W4GaAlC2 in P-6m2, no. 187; optB88-vdW; calculated band gap E_g 0.00 eV